Simulation summary

Calculations on a film of Pt(111) on BaO(001) with r2SCAN+rVV10 (remark: this method failed a lab check: a work of adhesion's change between two substrates) yield an interfacial work of separation of 1.18 J/m², a work of adhesion Wad (at most 2γ_metal) of 1.18 J/m² and a contact angle (CA) of 116 deg.

Calculations on Fm-3m PbSe(110) on a Fm-3m Rb2TeCl6(110) substrate with r2SCAN+rVV10 yield an interfacial work of separation of 0.459 J/m², a closest atomic contact across the interface of 2.51 Å and an interface dipole (ID) of -0.587 eV.